| Crystal | System | Functional | Remark | Ionization rate constant Kiz for Maxwellian electrons at Te = 2 eV [m³/s] | Ionization rate constant Kiz for Maxwellian electrons at Te = 3 eV [m³/s] | Ionization rate constant Kiz for Maxwellian electrons at Te = 5 eV [m³/s] | Ionization rate constant Kiz for Maxwellian electrons at Te = 10 eV [m³/s] |
|---|---|---|---|---|---|---|---|
| gaseous ZrOCl | name: chlorooxozirconium | binary-encounter-Bethe (BEB) theory on Hartree-Fock orbitals with an ωB97M-V threshold | not checked against measurements; Hartree-Fock's electronic state may differ from DFT's | 6.3e-16 | 3.4e-15 | 1.7e-14 | 7.3e-14 |
| gaseous RuBr2(CO) | name: dibromo(carbonyl)ruthenium | binary-encounter-Bethe (BEB) theory on Hartree-Fock orbitals with an ωB97M-V threshold | not checked against measurements; Hartree-Fock's electronic state may differ from DFT's | 3.9e-16 | 3.3e-15 | 2.1e-14 | 1.1e-13 |
| gaseous IrO2F | name: fluorodioxoiridium | binary-encounter-Bethe (BEB) theory on Hartree-Fock orbitals with an ωB97M-V threshold | not checked against measurements; its ionization threshold is unsure; Hartree-Fock's electronic state may differ from DFT's | 6.1e-17 | 6.6e-16 | 5.7e-15 | 3.8e-14 |
| gaseous Hf(OEt) | name: ethoxohafnium | binary-encounter-Bethe (BEB) theory on Hartree-Fock orbitals with an ωB97M-V threshold | not checked against measurements; its ionization threshold is unsure; Hartree-Fock's electronic state may differ from DFT's | 2.6e-15 | 1e-14 | 3.8e-14 | 1.3e-13 |